First-principles data

crystal	space group	method	remark	result	lab value
Ga3Al2P3S3	Pmm2	HSE06 hybrid DFT	-	calculated band gap 2.67 eV	-
Cs3Pa2Se5F2	I4/mmm	r2SCAN+rVV10	-	sizes of spin moments (with spin-orbit coupling, Pa) 0.36 μB	-
Ga1 Sc4 Zn3	R-3m	r2SCAN meta-GGA	-	permittivity at 633 nm (ε1) 1.7; permittivity at 633 nm (ε2) 21	-
NbNiB2	Pnma	r2SCAN meta-GGA	-	bulk modulus 286 GPa	-
N4 Pt1 Zr6	Cmcm	r2SCAN meta-GGA	-	interband ε2 (0.5 eV) 86; interband ε2 (0.75 eV) 56; interband ε2 (1 eV) 36; interband ε2 (1.25 eV) 30; interband ε2 (1.5 eV) 22; interband ε2 (2 eV) 17	-
C2H15MgNO11S	P-1	r2SCAN+rVV10 shifted to the HSE06 gap	-	refractive index at 589 nm (at 34° from b) 1.50; refractive index at 589 nm (at 46° from c) 1.53; refractive index at 589 nm (at 29° from a) 1.57	-
Mg3[BPO4(OH)3]2·6H2O	P-1	r2SCAN+rVV10 shifted to the HSE06 gap	-	refractive index at long wavelengths 1.54; electronic permittivity 2.36; refractive index at 589 nm 1.54; birefringence at long wavelengths 0.024; birefringence at 589 nm 0.024; Abbe number 93	refractive index 1.54 (lueneburgite, at 589 nm)
Ga3 Ge2 Mn1 Sc3	P-62m	r2SCAN meta-GGA	-	field gradient Vzz (Sc) -0.95 ×10²¹ V/m²; field gradient's asymmetry (Sc) 0.22; quadrupole coupling size (Sc) 5.06 MHz; highest NQR line (Sc) 1.08 MHz; field gradient Vzz (Ga) -7.33 ×10²¹ V/m²; field gradient's asymmetry (Ga) 0.34	-
Ca2 Ge1 Rh4 Sb3	P-4m2	r2SCAN meta-GGA	-	mean Bader basin volume (Ca) 14.1 Å³; mean Bader basin volume (Rh) 21.8 Å³; mean Bader basin volume (Ge) 18.1 Å³; mean Bader basin volume (Sb) 23.3 Å³	-
Cl6 Cu2 Hg1 K2	C2/m	r2SCAN+rVV10	-	electron effective mass 0.52 m_e	-
Ag5 Ba2 Lu1 S6	C2/m	r2SCAN meta-GGA	-	formation energy -1.22 eV/atom	-
B2 Ru1 Ti2	P4/mbm	r2SCAN meta-GGA	-	states at the Fermi level 0.17 per eV per atom	-
Ag6 Ca2 In1	P-3m1	r2SCAN meta-GGA	metallic, and in good metals electrons carry most of the heat	bulk over shear modulus 8.21; longitudinal sound speed 3.27 km/s; transverse sound speed 1.06 km/s; mean sound speed 1.21 km/s; Debye temperature 129 K; minimum lattice thermal conductivity 0.39 W/(m K)	-
C11H13BrO2Se	Cc	r2SCAN+rVV10	-	distance to the next valence band 0.00 eV	-
Ca3 Rh4 Sn4	I-43m	r2SCAN meta-GGA	-	interband ε2 (3 eV) 8.6; interband ε2 (5 eV) 6.5	-
TaFe2Ru	P4mm	r2SCAN meta-GGA	-	nearest neighbours (Fe–Fe) 2.53 Å; nearest neighbours (Ta–Fe) 2.64 Å; nearest neighbours (Fe–Ru) 2.65 Å	-